DFT results

Task: estimate the rev-vdW-DF2 result for CH$_3$C(CH$_2$)CH$_3$* → CH$_3$C(CH$_2$)CH$_2$* + H* on W(110).
Answer: C–H distance in the transition state, breaking bond 1.47 Å, absolute value of the transition-state imaginary frequency, frozen slab 892 cm⁻¹, q$_{Bader}$(ads) at the TS -0.80 e and ΔZPE‡ (forward) -0.10 eV

Q: What does r²SCAN give for S substituting for Si at the coincidence interface of Si-terminated CoSi2(111) with N-terminated wurtzite AlN(000-1) (Si replaced by a solute atom 1.4 Å from the interface, coverage one solute per 1.10 nm², 9 and 13 surface cells matched, relative rotation 13.9°, AlN strained 0.7% and 0.7%) (remark: not checked against measurements; an idealized interface, with no sites tried inside the AlN; the solute relaxes over 1 Å off that site)?
A: The bulk-to-segregation-site energy difference for the solute, substitutional in bulk CoSi$_2$ as reference (negative = exothermic segregation) is 0.22 eV.

Q: What does TASK on r²SCAN geometries give for the T2 (I3) stacking fault on (0001) in AlN [P6$_3$mc] (image separation of 50 Å) (remark: not checked against measurements)?
A: The computed bandgap narrowing is 0.387 eV, the valence-band offset relative to the perfect crystal (positive when the edge is higher) is 0.063 eV and the CBM shift relative to the perfect crystal is -0.324 eV.

Q: What does r²SCAN+rVV10 give for the reaction O-H* + Ta(NMe2)5 → O-Ta(NMe2)4* + HNMe2 (Ta(NMe2)5 = pentakis(dimethylamido)tantalum) at a full inhibitor layer of (dimethylamino)trimethylsilane (bound by SiMe3(NMe2) + H* → SiC3H9* + C2H7N; 2.8 per nm²), less one molecule per cell, on amorphous SiO2 with 4.1 OH per nm² (1.45 nm² cell) (remark: not checked against measurements; one patch of a glass that a learned potential made; the slab has a lower form)?
A: The transition-state energy referenced to the reactants at infinite separation is -0.12 eV, the activation energy E$_a$ referenced to the adsorbed state is 0.57 eV, the ΔE‡ shift of the TS level by the inhibitor (inhibited − uninhibited, best site on each) is 1.10 eV, the energy of the adsorbed products relative to the separated reactants is -0.84 eV and the reaction energy from the separated reactants to the separated products is -0.47 eV.

Task: estimate the optB88-vdW//rev-vdW-DF2 result for the reaction Ta(HBr)(NH2)* → Ta(NH2)* + HBr* on N-terminated ε-TaN(10-11) (remark: this method puts whole depositions too far uphill).
Answer: reaction energy at infinite separation of the adsorbed species -0.14 eV

Q: What does CCSD(T)//ωB97X-D3(BJ) give for gaseous Hf(OH) (name: hydroxohafnium) (remark: not checked against measurements; more diffuse functions might bind the anion more; the ion is at best metastable)?
A: The AEA is -0.04 eV.

Task: estimate the r²SCAN with HSE06 band edges result for W incorporated on the Ta sublattice (WTa) in B-Ta$_2$O$_5$ (using elemental reference phases for the atomic chemical potentials) (remark: not checked against measurements).
Answer: ΔH$_f$ (E$_F$ = E$_{VBM}$ + E$_g$/2) 2.22 eV and energetically most favorable charge state, Fermi level halfway between VBM and CBM 1 e

Task: estimate the unimolecular rate theory on ωB97M(2)//PBE0-D3(BJ) result for gaseous C2H4 (10 Pa in 100 Pa of N2) (remark: the same calculation in ωB97M-V missed its lab check on main-group rates; faster routes may be missing).
Answer: log10 of the upper limit to the total single-step unimolecular decomposition rate in s⁻¹ at 100 °C -49.3, log10 of the upper limit to the total single-step unimolecular decomposition rate in s⁻¹ at 200 °C -35.7, log10 of the upper limit to the total single-step unimolecular decomposition rate in s⁻¹ at 300 °C -27.0 and log10 of the upper limit to the total single-step unimolecular decomposition rate in s⁻¹ at 400 °C -20.8

Task: estimate the ωB97M-V//r²SCAN+rVV10 result for the etch step *Zr + *OH + HF(g) → *Zr-F + H2O(g) (HF turning OH into H2O) on hydroxylated monoclinic ZrO$_2$(001), with 7.5 bridging OH per nm² (lateral cell area of 1.07 nm²) (remark: not checked against measurements).
Answer: energy of adsorption before the reaction step (negative if bound) -0.47 eV, reaction energy from the separated reactants to the separated products -0.28 eV and reaction energy with products still adsorbed, relative to the separated reactants -0.80 eV

Task: estimate the r²SCAN+rVV10 on rescaled rev-vdW-DF2 geometries result for diffusion of subsurface F toward the stepped Mo(321) surface (1.8 at./nm² of F, subsurface-to-surface migration between the most stable sites, starting depth up to 2.15 Å) (remark: not checked against measurements; a host atom moved far off its site).
Answer: overall barrier height excluding zero-point energy 0.32 eV

Q: What does LAK on r²SCAN geometries give for an O atom (bonded to 3 In and 1 Ga; 3.06 Å from the defect) at an O vacancy (charge +2; the missing O was bonded to 2 In and 1 Zn; nearest metals In at 2.2 Å, Zn at 2.5 Å, Ga at 2.9 Å, In at 3.4 Å and Zn at 3.5 Å) in a-InGaZnO$_4$ model prepared by cooling at 3 K/ps (remark: such values missed their lab check; a learned potential made the glass)?
A: The ¹⁷O quadrupolar coupling constant C_Q is 2.04 MHz.

Q: What does ωB97M-V//ωB97X-D3(BJ) give for the gas-phase dissociative ionization e⁻ + Se(NMe2)(OH) → Se(NMe2)⁺ + OH + 2 e⁻ (remark: not checked against measurements)?
A: The reaction threshold energy from thermochemistry at 0 K is 10.33 eV.

Q: What does DD-PBE0 on HSE06 geometries give for the N self-interstitial (N$_{i}$) in β-Si$_3$N$_4$ (charge +2, spin 1/2, about Cs symmetry, nucleus: N with 1 N at 1.17 Å and 2 Si at 1.94 Å, part of the defect, 1.17 Å from the atom with the most spin)?
A: The isotropic part of the nitrogen-14 hyperfine tensor is -7.84 MHz, the ¹⁴N anisotropic hyperfine constant b (A∥ = a + 2b) is 10.0 MHz, the ¹⁴N nuclear quadrupole coupling constant is 3.29 MHz and the spin-up minus spin-down electron count in the atom's Voronoi cell is 0.121 electrons.

Task: estimate the DFT-LDA result for perovskite-type BaTiO$_3$ (film orientation: (111), biaxial strain: -2%, SG: R3m, axes: pseudocubic a ≤ b ≤ c, T: 0 K, single domain, constant strain) (remark: the same calculation in r2SCAN+rVV10 missed its lab check; seems to include a switch that may be irreversible; the cell is polar, so this may be a frozen ferroelectric's response; r2SCAN+rVV10 missed a lab check of how strain shifts anatase's soft mode).
Answer: induced OOP polarization at 1 MV/cm (dielectrically softer sense) 48.50 μC/cm² and out-of-plane energy storage density at 1 MV/cm (softer polarity) 3.60 J/cm³

Task: estimate the optB86b-vdW on r²SCAN geometries result for Hf vacancy (Vac$_{Hf}$) diffusion in Hf [P6$_3$/mmc] (matrix self-diffusion) (remark: not checked against measurements).
Answer: barrier to long-range 3D migration 0.93 eV

Q: What does r²SCAN give for the In_Ag–Zn_Ag defect pair in Ag [Fm$\bar{3}$m] (108-site supercell, pair separation 3.01 Å, lattice-site separation 2.90 Å, 4 common host neighbors) (remark: this method missed its lab check on indium's pairs in Cu and Ag)?
A: The E$_b$ (positive if bound) is -0.030 eV.

Task: estimate the HSE result for w-GaN:In with In at 50% of cation sites (relaxed lattice parameters and positions (zero stress), one Ga$_{24}$In$_{24}$N$_{48}$ SQS, no configurational averaging) (remark: this method missed its lab check).
Answer: computed VBM–CBM gap (counting any defect levels) 1.68 eV

Task: estimate the r²SCAN result for polar orthorhombic (Pca21) Hf0.5Zr0.5O2 with Ca on 3.12% of the cation sites and compensating vacancies on 1.56% of the O sites ((111) film at 0% biaxial strain, one quasi-random Zr16Hf15CaO63 cell, uniform polarization reversal through the tetragonal structure) (remark: the same calculation in r2SCAN+rVV10 missed its lab check; real films switch at far lower fields).
Answer: ideal coercive field from the steepest point of the switching energy profile, forward 9.9 MV/cm and intrinsic coercive field from the maximum slope of the switching path, backward 9.2 MV/cm

Task: estimate the CCSD(T)//ωB97X-D3(BJ) result for the gas-phase DEA reaction ZrClBr$_3$ + e⁻ → ZrBr$_3$⁻ + Cl (remark: not checked against measurements; a ground state's spin is unsure).
Answer: reaction threshold energy from thermochemistry at 0 K 3.39 eV

Task: estimate the r²SCAN on HSE06 geometries result for a boron–nitrogen divacancy (VB–VN) in cubic BN (charge +2, spin 1, about C3v symmetry, nucleus: N with 4 B at 1.56 to 1.58 Å, 2.47 Å from the atom with the most spin, mean of 3 alike) (remark: in a test radical the isotropic part was over 25% off the all-electron value).
Answer: isotropic part of the nitrogen-14 hyperfine tensor 3.17 MHz and ¹⁴N anisotropic hyperfine constant b (A∥ = a + 2b) 1.15 MHz

Q: What does PBEsol on r²SCAN+rVV10 geometries give for anatase-phase TiO$_2$ in which 2 Sc and 1 Mo replace Ti atoms in a cell of 16 formula units (space group P$\bar{4}$m2, lowest-energy configuration sampled, fully relaxed at zero pressure, a ≤ b in the parent anatase frame) (remark: not checked against measurements)?
A: The avg. Mo Born effective charge (BEC, aa component) is 6.74 e, the mean Born effective charge Z*$_{bb}$ of Mo is 6.74 e, the average c-axis Born charge of molybdenum is 7.10 e, the avg. O Born effective charge (BEC, aa component) is -3.14 e, the mean Born effective charge Z*$_{bb}$ of O is -3.14 e and the average c-axis Born charge of oxygen is -2.73 e.

Q: What does a mean-field microkinetic model on r²SCAN+rVV10//rev-vdW-DF2 (worse than guessing on published processes) give for thermal ALD of RhSi on Si-terminated MnP-type RhSi(011) (axes b < a < c) from Rh(acac)(CO)2, then Si2H6 (doses: 10 Pa for 2 s then 100 Pa for 10 s, with 5 s purges, acac: acetylacetonate) (remark: this model missed its lab check; growth from the precursor alone may be false; the precursor already loosens a ligand as it lands; the model has no sink for the precursor's carbon, so any that stays limits growth; no growth of RhSi, with solid SiO2 favoured; that may be false, as this functional puts deposition too far uphill)?
A: The net Rh atom uptake per ALD cycle at 200 °C is 0.00 atoms/nm², the net Si atom uptake per ALD cycle at 200 °C is 0.00 atoms/nm², the net Rh atom uptake per ALD cycle at 300 °C is 0.00 atoms/nm², the net Si atom uptake per ALD cycle at 300 °C is 0.00 atoms/nm², the net Rh atom uptake per ALD cycle at 400 °C is 0.00 atoms/nm² and the net Si atom uptake per ALD cycle at 400 °C is 0.00 atoms/nm².

Task: estimate the r²SCAN result for polar orthorhombic (Pca21) ZrO2 with Be on 3.12% of the cation sites and compensating vacancies on 1.56% of the O sites ((001) film at +2% biaxial strain, one quasi-random Zr31BeO63 cell, single domain, axis 1 the long one and 3 along the polarization as counted from fluorite) (remark: not checked against measurements).
Answer: piezoelectric coefficient e$_{33}$ -2.44 C/m², piezoelectric coefficient e$_{31}$ -3.44 C/m², piezoelectric coefficient e$_{32}$ -2.37 C/m², piezoelectric coefficient e$_{15}$ -0.36 C/m² and piezoelectric coefficient e$_{24}$ 0.50 C/m²

Q: What does r²SCAN+rVV10 give for the etch step F2(g) → F (on its neighbour Si and a further Si) + F (on its neighbour Si), with the surface's Si-Si parted (the first reaction of F2 near the Ge-Si dimer bond of (*Si)2(*SiF)GeF) on Si$_{0.5}$Ge$_{0.5}$(100)-(2×1) with one F per dimer atom (initial bond lengths at one Ge site: Ge–F 1.74 Å, Ge–Si 2.40, 2.41, 2.46 Å, cell area 1.22 nm²) (remark: one random arrangement of the alloy; the saddle may be that of another motion)?
A: The F-F distance at the transition state, a bond that the reaction breaks is 1.42 Å and the lower bound on the magnitude of the transition-state imaginary frequency is 117 cm⁻¹.

Task: estimate the optB88-vdW//PBE0-D3(BJ) result for the gas-phase reaction Pt(CH3)2(CO)2 → Pt(CH3)(CO)2 + CH3 (remark: not checked against measurements).
Answer: reaction enthalpy at 298 K 247.9 kJ mol⁻¹

Q: What does rev-vdW-DF2 give for the reaction Si(CH3)(OC(CF3)(CHC(CF3)(O)))* → SiOC(CF3)(CHC(CF3)(O))* + CH3* on Ir(111)?
A: The C–Si distance in the transition state, breaking bond is 2.60 Å, the absolute value of the transition-state imaginary frequency, frozen slab is 79 cm⁻¹, the q$_{Bader}$(ads) at the TS is 0.39 e and the ΔZPE‡ (forward) is -0.02 eV.

Q: What does harmonic transition-state theory on optB88-vdW//rev-vdW-DF2 give for the reaction SiCl* + H* → HCl* + Si* on Si-terminated hexagonal MoSi2(10-11) (remark: the same calculation in rev-vdW-DF2 missed its lab check on barriers)?
A: The log10 of the site-normalized forward rate constant in s⁻¹ at unit coverages, 200 °C is -5.8, the log10 of the site-normalized forward rate constant in s⁻¹ at unit coverages, 300 °C is -2.4, the log10 of the site-normalized forward rate constant in s⁻¹ at unit coverages, 400 °C is -0.1 and the lg(k$_{rev}$/s⁻¹) at 300 °C, site-normalised, unit coverages is 7.6.

Task: estimate the rev-vdW-DF2//r²SCAN+rVV10 result for the reaction Si2H6(g) + Cl* → SiH3* + SiH3Cl(g) (exchange with a surface group; the two bonds swap partners) at a surface Si atom that is rebonded to a step on stepped Si(001)-2x1:Cl surface, SB steps, rebonded edge structure (4.73 nm² slab cell) (remark: not checked against measurements; includes a rearrangement after desorption).
Answer: overall activation energy, largest rise from any state to a later one, with desorption included 2.17 eV

Q: What does harmonic transition-state theory on RPBE//rev-vdW-DF2 give for the reaction Ru(EtCp)(dmpd)* → Ru(cyclo[C(CHCH3)CHCHCHCH])(dmpd)* + H* on Ru(0001) (dmpd: 2,4-dimethylpentadienyl)?
A: The lg(k$_{rev}$/s⁻¹) at 300 °C, site-normalised, unit coverages is -1.4 and the log10 of the reactive uptake coefficient per gas-surface collision at T = 300 °C is -14.2.

Q: What does GGA-PBEsol give for Ba-doped tetragonal (P42/nmc) HfO$_2$ with Ba on 3.12% of cation sites and compensating vacancies on 1.56% of O sites (in-plane lattice fixed to the polar phase's (111) plane at -1% biaxial strain, most stable orientation of this phase, one Hf$_{31}$BaO$_{63}$ special quasirandom structure) (remark: not checked against measurements; the tetragonal cell is distorted, and is tetragonal only on average)?
A: The one third of the trace of the optical dielectric tensor is 5.16.

Task: estimate the transition-state theory on rev-vdW-DF2//r²SCAN+rVV10 result for RuO4 adsorbed on (0001)-oriented wurtzite ZnO with a hydroxyl-terminated surface carrying 5.6 bridged OH groups/nm² (lateral cell area: 1.08 nm²) (remark: not checked against measurements; includes a rearrangement of the surface; the polar slab has an unscreened field).
Answer: E$_a$(molecular desorption, 250 °C) in the Arrhenius rate law 0.83 eV, 150 °C rate constant for desorption as the intact molecule, as log10(k/s⁻¹) 7.4, 250 °C rate constant for desorption as the intact molecule, as log10(k/s⁻¹) 9.3, 350 °C rate constant for desorption as the intact molecule, as log10(k/s⁻¹) 10.6 and 450 °C rate constant for desorption as the intact molecule, as log10(k/s⁻¹) 11.5

Task: estimate the ωB97M-V//ωB97X-D3(BJ) result for the gas-phase dissociation Mo(O)MeCl⁺ → MoMeCl + O⁺ (remark: not checked against measurements).
Answer: reaction energy for dissociation at 0 K 11.86 eV